First-principles data

MnNi₆As (Fm3̄m, cubic) was studied in r2SCAN, where its largest atomic moment equals 3.56 μB, its magnetisation equals 0.90 T, its size of the spin polarisation at Fermi level equals 24 % and its lead of parallel spins over the best other order equals 38 meV per magnetic atom.
Within r2SCAN, Fe₃Pt₄Ag (P4/mmm, tetragonal) is found to have a largest atomic moment of 3.33 μB, a magnetisation of 1.11 T, a size of the spin polarisation at Fermi level of 52 % and a lead of parallel spins over the best other order of 5 meV per magnetic atom.